Simulation summary

Calculations on randomly placed interstitial N atoms in Al3Ti (I4/mmm) (D022 structure, 6.2 per 100 lattice sites, atoms at rest, averaged over directions) with PBEsol + Kubo-Greenwood (remark: not checked against measurements) yield a residual resistivity of 110 μΩ cm and a residual resistivity per defect concentration of 18 μΩ cm per % of sites.

With LDA + Kubo-Greenwood on PBEsol geometries, we obtain for randomly placed Ge atoms on Al sites in Al3Sc (Pm-3m) (5.8 per 100 lattice sites, or 8% of the Al sites, atoms at rest, averaged over directions) a residual resistivity of 13.8 μΩ cm and a residual resistivity per defect concentration of 2.4 μΩ cm per % of sites.

With LDA + Kubo-Greenwood on PBEsol geometries, we obtain for randomly placed Sb atoms on Si sites in CoSi2 (Fm-3m) (2.9 per 100 lattice sites, or 4% of the Si sites, atoms at rest, averaged over directions) (remark: the extrapolation to zero broadening is over 20% unsure) a residual resistivity of 3.5 μΩ cm and a residual resistivity per defect concentration of 1.2 μΩ cm per % of sites.

Calculations on Sb randomly substituted for Al in aluminum (Fm-3m) (concentration of 12.0 per 100 host sites, no thermal vibrations, isotropic average) with PBEsol + Kubo-Greenwood (remark: a cell changed shape, which a film might not allow) yield a residual resistivity of 10.2 μΩ cm and a residual resistivity per defect concentration of 0.85 μΩ cm per % of sites.

With PBEsol + Kubo-Greenwood, we obtain for As randomly substituted for Cu in copper (Fm-3m) (concentration of 2.9 per 100 host sites, no thermal vibrations, isotropic average) a residual resistivity of 14.7 μΩ cm and a residual resistivity per defect concentration of 5.1 μΩ cm per % of sites.

With LDA + Kubo-Greenwood on PBEsol geometries, we obtain for randomly placed Cu atoms on Ir sites in Ir (Fm-3m) (5.8 per 100 lattice sites, atoms at rest, averaged over directions) a residual resistivity of 20.5 μΩ cm and a residual resistivity per defect concentration of 3.6 μΩ cm per % of sites.